Simulation summary

* InGa3Se4 (P2/m), sheet, 1 layer: HSE06+D3 cleavage energy Ecl 0.2 J/m2
* monoclinic InGaAlN3 (Cc), Si substitutional on N (next to 1 Al, 2 Ga and 1 In), 4.17% Si: evGW@r2SCAN calculated largest gap near EF 1.040 eV, calculated energy separation between the highest filled and lowest empty states 1.040 eV
* monoclinic MgV4O8 (Pm), neutral Mg-on-vanadium antisite defect (site 4 of 4), 26-atom cell: r2SCAN+D3(BJ)-ATM DOS near EF (about ±0.4 eV) 0.314 states/eV per atom, spin polarization near EF 99.99 %, total spin magnetic moment of the cell 9 Bohr magnetons, highest spin magnetic moment among all atomic sites 1.297 Bohr magnetons
* Al6PAs5 (Cm), (010) surface, 12.0 Å film: DFT-PBEsol ionization energy 5.4 eV
* tetragonal La4YSe5 (I4/mmm), (110) facet, 8.9 Å film: r2SCAN+rVV10 γ_surf 0.7 J/m2
* monoclinic Ga4N3As (Pm), neutral Ga monovacancy (site 2 of 4), 32-atom cell, from the pure elements: rev-vdW-DF2 (remark: doubtful: it includes the strain energy of another functional's geometry) defect formation enthalpy ΔHf 2.0 eV
* monoclinic Pd4AuIn (C2/m), (100) facet, 4.2 Å film: hybrid DFT (HSE06) (remark: doubtful: it includes the strain energy of another functional's geometry) γ_surf 1.4 J/m2
* monoclinic Y3Ga2Ge2 (C2/m): DFT-PBEsol elastic Debye temperature θD 339.8 K
* orthorhombic PbCd4Te5 (Imm2), (100) facet, 9.2 Å film: hybrid DFT (HSE06) avg. NN distance rNN 2.834 angstrom, height difference between the highest and lowest nuclei in the film 7.551 angstrom, minimum nearest-neighbour distance 2.784 angstrom
* trigonal TiMoSe3Te (P3m1), As substitutional on Se (site 2 of 3), 1 in 12: DFT (r2SCAN) (remark: doubtful: it includes the strain energy of another functional's geometry) substitution energy E_sub 1.3 eV
* tetragonal Ba3Mg4La (P4/mmm), (110) facet, 5.9 Å film: r2SCAN+D3(BJ)-ATM work function Φ 2.6 eV
* monoclinic Ba2SrCaSe4 (P2/m): DFT-PBEsol compression modulus 44 GPa
* tetragonal Ta2RuNiSn2 (I-42d): r2SCAN+rVV10 mean atomic volume 18 Å³/atom
* rhombohedral BaHfAs2 (R-3m), (11-20) facet, 10.0 Å film: DFT (r2SCAN) calculated band gap Eg 0.0 eV
* tetragonal V4Al5 (I4/mmm), Mn substitutional on vanadium, 1 in 12: DFT (r2SCAN) (remark: doubtful: the cells may be in different spin or electronic states, so their differences needn't come from the stated change) DOS near EF (about ±0.4 eV) 0.445 states/eV per atom, spin polarization near EF -5.52 %, total spin magnetic moment of the cell 5.967 Bohr magnetons
* monoclinic Ag2HgSiS3Se (Cm), (010) facet, 7.9 Å film: DFT-PBEsol calculated band gap Eg 1.6 eV